Calculated properties

MoCl4* → MoCl3* + Cl* on Mo(110) precovered with 7.1 CH3/nm² (periodic surface cell of 1.12 square nanometres) was studied in rev-vdW-DF2, where its Mo–Cl distance in the transition state, breaking bond equals 2.92 Å, its imaginary frequency of the transition state (magnitude, rigid slab) equals 36 cm^-1, its total net Bader charge of the adsorbed species in the TS geometry equals -1.33 e and its E_ZPE(TS) − E_ZPE(IS) equals -0.02 eV.